We ran DFT (PBE) on a neutral N interstitial in Au2Cu in P-3m1 (27-atom cell) (remark: doubtful) and found that its density of states within about 0.4 eV of the Fermi level is 0.372 states/eV per atom. When HfZrSnGeO8 in Pm, monoclinic is calculated with DFT (PBEsol), the static dielectric constant is 20.4. When NbVP2 in Imm2 is calculated with PET-MAD-S 1.6 (machine-learned potential), the formation energy is -0.99 eV/atom. We ran DFT-LDA on TaWSe4 in Pmmn, orthorhombic (remark: doubtful: it includes the strain energy of another functional's geometry) and found that its formation energy is -0.71 eV/atom. We ran HSE03 on Al3SbAs2 in Cm and found that its calculated band gap is 1.66 eV. When ordered Ge0.5Si0.5P in Cm, monoclinic is calculated with DFT-LDA (remark: doubtful: it includes the strain energy of another functional's geometry), the formation energy is -0.07 eV/atom. We ran vdW-DF-cx on Ni incorporated on the Ru sublattice (Ni_Ru) in diruthenium phosphide in Fm-3m, cubic (1/16 substitution) and found that its density of states within about 0.4 eV of the Fermi level is 1.061 states/eV per atom. When Zr incorporated on the Hf sublattice (Zr_Hf) (site 1 of 2) in Hf2Si3C5 in P3m1, trigonal (1/8 substitution) is calculated with r2SCAN meta-GGA (remark: doubtful), the substitution energy is 0.31 eV.